Task: estimate the DFT-LDA result for a sheet of Sc2STe2 in Cm (1 layer).
Answer: ΔE$_{f}$ -1.36 eV per atom

Q: What does r2SCAN+D3(BJ) give for CaHfN$_{2}$ in #166?
A: The ΔE$_{f}$ is -1.90 eV per atom.

Task: estimate the hybrid DFT (HSE06) result for Rh$_{4}$Pt$_{5}$ in #139.
Answer: ΔE$_{f}$ -0.01 eV per atom

Task: estimate the PET-MAD-S 1.6 (machine-learned potential) result for YPd3Ga4 in P4/mmm.
Answer: ΔE$_{f}$ -0.64 eV per atom

Q: What does DFT-LDA give for tetragonal Cs2IrCl4IBr in I4mm (remark: doubtful: it includes the strain energy of another functional's geometry)?
A: The ΔE$_{f}$ is -1.59 eV per atom.

Q: What does r2SCAN+rVV10 give for Ti$_{4}$Ni$_{5}$Ag$_{3}$Al$_{4}$ in #215?
A: The ΔE$_{f}$ is -0.37 eV per atom.

Q: What does hybrid DFT (HSE06) give for PdIn2 in Fm-3m (remark: doubtful: it includes the strain energy of another functional's geometry)?
A: The ΔE$_{f}$ is -0.54 eV per atom.

Task: estimate the DFT (r2SCAN) result for Co$_{5}$Pd$_{2}$Ni in #160.
Answer: ΔE$_{f}$ 0.07 eV per atom